DFT-r2SCAN gives Cu$_2$PtSi in Cmcm, no. 63 a magnetic moment of 0.00 μB per atom.
r2SCAN+rVV10 gives CrSSe$_3$TiZn in Pmm2, no. 25 a magnetic moment of 0.00 μB per atom.
DFT-r2SCAN gives Ta3Si in P42/n a magnetic moment of 0.00 μB per atom.
r2SCAN+U gives Ca$_4$NiO$_5$ in Immm, no. 71 a magnetic moment of 0.00 μB per atom.
DFT-PBEsol gives Ti4MnAl3 in P4/mmm a magnetic moment of 0.03 μB per atom.
DFT-r2SCAN predicts that CuO$_3$Zn$_3$ in P2$_1$2$_1$2, no. 18 has a magnetic moment of 0.00 μB per atom.
DFT-r2SCAN predicts that AlTiV$_2$ in F$\bar{4}$3m, no. 216 has a magnetic moment of 0.03 μB per atom.
r2SCAN+rVV10 predicts that IrAsS3 in P21 has a magnetic moment of 0.00 μB per atom.
DFT-r2SCAN predicts that AlO$_4$P in Cc, no. 9 has a magnetic moment of 0.00 μB per atom.
DFT-r2SCAN gives AlMn$_2$Mo$_3$Ru$_4$Zn$_2$ in I4/mmm, no. 139 (remark: the magnetic order is undecided) a magnetic moment of 0.25 μB per atom.
r2SCAN+rVV10 predicts that Al2TeS4 in I4/m has a magnetic moment of 0.00 μB per atom.
DFT-r2SCAN predicts that GaMoN$_5$Zr$_2$ in P2$_1$/c, no. 14 has a magnetic moment of 0.00 μB per atom.
r2SCAN+U gives Al$_5$H$_6$NiO$_{12}$ in Pmn2$_1$, no. 31 (remark: the magnetic order is undecided) a magnetic moment of 0.04 μB per atom.
DFT-r2SCAN gives Li2V3AlC28S8 in R-3 (remark: the magnetic order is undecided) a magnetic moment of 0.09 μB per atom.
DFT-r2SCAN predicts that In$_3$Ni$_2$Sc$_4$Si in Pmma, no. 51 has a magnetic moment of 0.00 μB per atom.
DFT-r2SCAN gives Ge$_5$Nb in Pmma, no. 51 a magnetic moment of 0.00 μB per atom.
DFT-r2SCAN gives GaSi$_3$ in P$\bar{3}$, no. 147 a magnetic moment of 0.00 μB per atom.
r2SCAN+rVV10 predicts that BiO$_2$Sc in R$\bar{3}$, no. 148 has a magnetic moment of 0.00 μB per atom.
DFT-r2SCAN gives ZrNbMoN5 in Pnma a magnetic moment of 0.00 μB per atom.
r2SCAN+rVV10 gives PdTe$_4$ in C2, no. 5 a magnetic moment of 0.00 μB per atom.
DFT-r2SCAN predicts that Ag$_2$O$_5$Si in P2, no. 3 (remark: the magnetic order is undecided) has a magnetic moment of 0.02 μB per atom.
DFT-PBEsol gives Tl2SnS2 in Fddd a magnetic moment of 0.00 μB per atom.
DFT-PBEsol predicts that LiCoNi4Ga2 in R-3m (remark: the magnetic order is undecided) has a magnetic moment of 0.00 μB per atom.
DFT-r2SCAN predicts that B$_2$O$_3$ in Imm2, no. 44 has a magnetic moment of 0.00 μB per atom.